Computed values

compound & space group & system & functional & remark & result \\
\hline
low quartz (SiO$_{2}$) & - & P substitutional on Si next to a B substitutional on Si, μ$_{tot}$(q = 0) = 0 μB, μ$_{tot}$(q = -1) = 1 μB, q = 0 in a metastable atomic configuration & hybrid DFT (HSE06) & one charge is never the lowest (negative U); such values missed their lab check & relaxation energy (charge 0, from the geometry of charge -1) 3.68 eV; Huang Rhys factor (charge 0, from the geometry of charge -1) 84; effective phonon energy (charge 0, along the 0/-1 configuration coordinate) 41 meV; effective phonon energy (charge -1, along the 0/-1 configuration coordinate) 43 meV; emission width at 0 K (hole capture at charge -1) 0.85 eV \\
pristine bixbyite-type In$_{2}$O$_{3}$(111) & - & surface O atom (bonded to 3 In, and to Hf of the adsorbate; 0.3 Å below the adsorbate-free surface's top heavy atom) beside intact adsorbed Hf(NEtMe)4, θ = 0.56 nm⁻² & r²SCAN+rVV10 & - & shortest bond length O-In 2.18 Å; longest bond length O-In 2.25 Å; bond length O-Hf (to the adsorbate) 2.19 Å \\
Se-doped GaAlAs$_{2}$ (P-4m2, 3.12% of As sites substituted, 6.8×10²⁰ cm⁻³) & - & ordered alloy, neutral dopants in a periodic supercell, undoped r2SCAN lattice parameters, without SOC & LAK on r²SCAN geometries & the same calculation in HSE06 missed its lab check & optical effective mass along c (undoped host with as many electrons in rigid bands) 0.395 m_e; optical effective mass perpendicular to c (undoped host with as many electrons in rigid bands) 0.337 m_e \\
Mo(HBr)(NH)Br* → Mo(NH)Br* + HBr* on the Mo/N-terminated β-Mo$_{2}$N(001) surface & - & - & r²SCAN+rVV10//rev-vdW-DF2 & this method puts whole depositions too far uphill; the program warned about an electronic state & reaction energy (each species adsorbed separately) -0.17 eV \\
unsupported (100) thin film of fluorite-structured CeO$_{2}$ (Fm-3m) with 6 cation layers & - & clean film held at -2% biaxial lattice strain & one-shot HSE06 on r²SCAN+rVV10 orbitals and geometries & not checked against measurements; one-shot gaps come out too wide in this compound; the k-mesh can miss a band edge & electron affinity (mean of both faces) 3.66 eV; theoretical band gap (counting any surface states) 4.28 eV \\
amorphous In-Zn oxide (In:Zn = 5:1) & - & O atom (bonded to 4 In; 3.32 Å from the defect) at interstitial H (charge +1; as a hydroxyl; nearest metals In at 2.5 Å, In at 2.6 Å, In at 2.7 Å, In at 2.8 Å and In at 3.2 Å) & HSE06 on r²SCAN geometries & such values missed their lab check; a learned potential made the glass & quadrupole coupling C_Q of ¹⁷O 1.46 MHz \\
Ir(CH$_{2}$CH)/Ir(100) adsorption system & - & - & rev-vdW-DF2 & this method missed its lab check & formation energy (against Ir(s), CH4(g) and H2(g)) 1.98 eV \\
a 2-atom Re cluster on Si(111), with one CH3 on each top Si atom & - & lowest flat-lying form & r²SCAN+rVV10 & - & shortest Re-Re distance within the cluster 2.05 Å; shortest distance to a surface H atom 2.50 Å; net Bader charge on the cluster 0.02 e; net Hirshfeld spin moment on the cluster 1.9 μB; adhesion energy against the free cluster frozen in this shape (positive if bound) 0.43 eV \\
(0001) surface of β-Si$_{3}$N$_{4}$ covered with NH$_{2}$ (6.0 nm⁻²) and NH (6.0 nm⁻²) & - & reaction N-H* + SiMe(OMe)3 → N-SiMe(OMe)2* + MeOH (first ligand exchange), computational cell spanning 1.50 nm^2 & HSE06-D3(BJ)//r²SCAN+rVV10 & not checked against measurements & adsorption energy before reaction (negative if bound) -0.71 eV; reaction energy (from the separated reactants to the separated products) -0.19 eV; reaction energy (from the separated reactants to the adsorbed products, before desorption) -0.29 eV; desorption energy of the gaseous product 0.10 eV \\
wurtzite AlN & P63mc & Ge on Al's site next to O on N's site, charge 0, Cs symmetry & HSE06 at r²SCAN's lattice & - & mean distance from O to 3 Al neighbours (for the defect's O) 1.802 Å \\
clean diamond(001)-2×1 & - & neutral Ge atom on C's site, 1.01 nm² cell & rev-vdW-DF2//r²SCAN+rVV10 & r2SCAN+rVV10 missed its lab check; includes a rearrangement of the surface; its electronic state is in doubt & segregation energy from the ninth atomic layer to the top atomic layer (negative if favourable) -5.87 eV; segregation energy from the ninth atomic layer to the third atomic layer (under a dimer row) (negative if favourable) -1.02 eV \\
the second intermediate in the aqueous cleavage of the Zr-O bond of Zr(OH)3-OZr(OH)3 (a cluster model of ZrO2) by HF & - & no further explicit waters, etchant at 1 mol/L, a path on which the metal first binds the new group; at this point: with the bond whole and a new group other than water on the metal & ωB97M-V/SMD//B3LYP-D4 & - & Zr-O Wiberg bond order (bond to the leaving group) 0.35; intrinsic atomic orbital charge on the central Zr 1.82 e; intrinsic atomic orbital charge on the leaving O -0.81 e; Zr-F Wiberg bond order (new bond) 0.66 \\
a shorted capacitor of polar (Pca21) Hf0.5Zr0.5O2 (001) between Mo(110) electrodes & - & 8 cation planes thick, ordered alloy, bcc Mo strained to fit the film, abrupt single-domain model, polarization counted from cubic fluorite, with Ti in place of all the outermost cations at its top interface & r²SCAN+rVV10 & not checked against measurements; such voltages were far off in lab checks, mostly with the wrong sign & built-in voltage (top electron barrier minus bottom, at zero displacement field) 0.04 V \\
C-type Y$_{2}$O$_{3}$ & - & Si substitutional on Y, charge 0, spin 1/2, on the Y site with 6 O at a mean 2.28 Å, about C1 symmetry, nucleus: O with 4 Y at 2.21 to 2.30 Å, 4.17 Å from the atom with the most spin & r²SCAN on HSE06 geometries & this charge is never the stable one; the sign means little, as η is near 1 & quadrupole coupling eQVzz/h of ¹⁷O 0.88 MHz \\
splitting of (CH₃)₂NNH₂* into N(CH₃)₂* and NH₂* on the (0001) face of ruthenium with preadsorbed fluorine at 11.8 × 10¹⁴ cm⁻² & - & slab cell with a surface area of 1.02 nm² & r²SCAN+rVV10//rev-vdW-DF2 & the same calculation in rev-vdW-DF2 missed its lab check on clean surfaces' barriers; the barrier may be too high, as the path starts above the reactants' lowest state & activation barrier from the adsorbed reactant 1.48 eV; energy of the transition state less that on the clean surface, both relative to the gas 0.82 eV \\
HfO2 & Pca21 & Sr on Hf's site next to Ta on Hf's site, charge 0, spin 1/2, about C1 symmetry, nucleus: O with 1 O at 2.08 Å and 4 Hf at 2.19 to 2.31 Å, 2.08 Å from the atom with the most spin & PBEsol on HSE06 geometries & this charge is never the stable one; the electron may be partly the host's own & isotropic ¹⁷O hyperfine coupling a -51.6 MHz; axial ¹⁷O hyperfine coupling b (A∥ = a + 2b) -54.1 MHz; quadrupole coupling eQVzz/h of ¹⁷O -4.91 MHz; net spin on the atom (in its Voronoi cell) 0.339 electrons \\
cluster of 3 aluminum atoms on the tungsten (110) surface with half a monolayer of oxygen ordered (2×1) in threefold hollow sites & - & putative global minimum, including any reaction with the surface & r²SCAN+rVV10 & this method missed its lab check; it reacts with the surface, and a lower structure may well be missing & binding energy per atom against isolated adatoms (positive if bound) 0.75 eV; energy per atom relative to the bulk metal -0.37 eV; binding energy per atom against free atoms (positive if bound) 4.11 eV \\
TaN & P$\bar{6}$2m, #189 & Sc substitutional on Ta, most stable of the symmetry-inequivalent sites & DFT (r2SCAN) & - & Bader charge of Sc 1.72 e; magnetic moment of Sc 0 μB; relaxation volume 0.7 Å³; shortest Sc-N distance 2.20 Å \\
wurtzite GaN & P63mc & Be on Ga's site next to a vacancy of N, charge +1, spin 1/2, about C3v symmetry, nucleus: Ga with 4 N at 1.94 to 1.97 Å, 5.26 Å from the atom with the most spin, mean of 3 alike & hybrid DFT (HSE06) & this charge is never the stable one; rough, as it's sensitive to the k-mesh; the isotropic part lacks core polarization & isotropic ⁶⁹Ga hyperfine coupling a 13.7 MHz; axial ⁶⁹Ga hyperfine coupling b (A∥ = a + 2b) 0.54 MHz \\
clean rutile TiO$_{2}$(110) & - & ordered monolayer of the thiol C11H24S (R-SH → RS* + H*, R = undecyl, H* on a surface anion) & r²SCAN+rVV10 on rev-vdW-DF2 geometries & not checked against measurements; sensitive to the slab's thickness; a small difference, which magnifies errors; at one density or more, protons moved, so the layer isn't quite the equation's product & reaction energy per added molecule (on going from 2.61 to 3.49 per nm², negative if favourable) -1.7 eV \\
Ge(111) with one H bonded to every outermost Ge atom & - & etch step (*Ge)2GeF2 + F(g) → (*Ge)GeF3 + *Ge• (F• breaking the Ge-Ge back bond; once the site has reacted with 1 HF), in-plane supercell area: 1.25 nm2 & r²SCAN+rVV10 & not checked against measurements & reaction energy (from the separated reactants to the product, at the best site found) -3.26 eV \\
HfC & Fm$\bar{3}$m, #225 & diffusion of interstitial Au & DFT (r2SCAN) & - & Bader charge of Au (at the transition state) -0.39 e; magnetic moment of Au (at the transition state) 0 μB; relaxation volume (at the transition state) 29.7 Å³; shortest Au-C distance (at the transition state) 1.99 Å; shortest Au-Hf distance (at the transition state) 2.30 Å \\
gaseous TiClI & - & name: chloroiodotitanium & binary-encounter-Bethe (BEB) theory on G0W0 levels//ωB97X-D3(BJ) & not checked against measurements & total electron-impact ionization cross section at 10 eV 0.0891 Å²; total electron-impact ionization cross section at 12 eV 1.18 Å²; total electron-impact ionization cross section at 15 eV 3.67 Å²; total electron-impact ionization cross section at 20 eV 6.91 Å²; total electron-impact ionization cross section at 30 eV 10.6 Å²; total electron-impact ionization cross section at 50 eV 12.8 Å² \\
reaction [Pt(NH$_{3}$)$_{3}$(H$_{2}$O)]²⁺ ⇌ [Pt(NH$_{3}$)$_{3}$(OH)]⁺ + H⁺ in aqueous solution & - & - & ωB97M-V/SMD//B3LYP-D4 with 12 explicit outer waters plus a DLPNO-CCSD(T) correction found without them & the same calculation in ωB97M-V/SMD missed its lab check; the method's mean absolute error on like measurements is 1.9 log units & pKa at 25 °C 0.8 \\
uncovered (110) face of tantalum & - & C atom (in C14H17Ru; bonded to 2 H and 2 C; one of 2 alike) of reacted Ru(EtCp)2 (split into C14H17Ru (on Ta) and H (on Ta)), θ = 0.81 nm⁻² & RPBE ΔSCF on r²SCAN+rVV10 geometries & not checked against measurements; other products may be lower; a charge-transfer final state, so the main line may lie higher & core-level C 1s binding-energy shift (relative to C bonded to 2 H and 2 C in gaseous Ru(EtCp)2, after adding the adsorbate-free surface's work function) -0.44 eV \\
a-In–Ga–Zn–O with cation ratio In:Ga:Zn = 1:3:2 & - & O atom (bonded to 2 Ga and 1 Zn; 3.08 Å from the defect) at an O vacancy (charge 0; the missing O was bonded to 2 Ga and 1 Zn; nearest metals Ga at 1.7 Å, Ga at 1.7 Å, Zn at 2.8 Å, Ga at 3.2 Å and Ga at 3.3 Å) & HSE06 on r²SCAN geometries & such values missed their lab check; a learned potential made the glass & quadrupole coupling C_Q of ¹⁷O 5.55 MHz \\
interphase-boundary diffusion of Ag along the coincidence-matched Cu(111)/Ti(0001) interface & - & 4:3 interface supercell, azimuthal rotation 30°, misfit strain of -0.6% and -0.6% taken up by Ti & DFT (PBEsol) & the same calculation in r2SCAN missed its lab check; an idealized interface; may depend on the cell's width & energy of the Ag interstitial or interstitialcy above the most stable state of Ag there 1.59 eV \\
aluminum interstitial in amorphous As$_{2}$Se$_{3}$ & - & q = +1, average of the lowest-energy sites of the cells & DFT (r2SCAN) & a learned potential made the glass; the guest binds to a flaw of the glass in some cells & Bader charge of Al 2.20 e; net spin moment 0.0 μB \\
Ga-Zn-O in the amorphous phase (Ga:Zn at. ratio 1:1) & - & Ga atom (bonded to 4 O; 3.79 Å from the defect) at an O vacancy holding two H (charge 0; as two H on metals; the missing O was bonded to 2 Ga and 1 Zn; nearest metals Ga at 1.8 Å, Ga at 2.1 Å, Zn at 2.1 Å, Ga at 3.5 Å and Zn at 3.7 Å) & LAK on r²SCAN geometries & such values missed their lab check; a learned potential made the glass & quadrupole coupling C_Q of ⁷¹Ga 21.4 MHz \\
a-In–Ga–Zn–O with cation ratio In:Ga:Zn = 2:3:1 & - & O atom (bonded to 1 Ga and 2 Zn; to 1 In, 1 Ga and 2 Zn without the defect; 3.01 Å from the defect) at interstitial H (charge +1; as a hydroxyl; nearest metals Ga at 2.3 Å, Ga at 2.5 Å, Ga at 2.5 Å, Ga at 2.9 Å and Zn at 3.0 Å) & HSE06 on r²SCAN geometries & such values missed their lab check; a learned potential made the glass; includes a lasting rearrangement of the glass; the sign means little, as η is near 1 & quadrupole coupling C_Q of ¹⁷O -3.27 MHz \\
product complex of the gas-phase protolysis Cu(dmap)2 + HI → Cu(dmap)I + Hdmap & - & doublet; Hdmap: 1-dimethylamino-2-propanol, dmap: 1-dimethylamino-2-propoxide & PW6B95-D3(BJ)//ωB97X-D3(BJ) & not checked against measurements & enthalpy at 298 K relative to the separated reactants -139.7 kJ/mol \\
loss of F⁻ from OsO$_{3}$F$_{2}$ on gas-phase electron attachment to leave neutral OsO$_{3}$F & - & - & CCSD(T)//ωB97X-D3(BJ) & not checked against measurements; some of this molecule's thresholds have a large triples correction & thermochemical threshold energy at 0 K -0.14 eV \\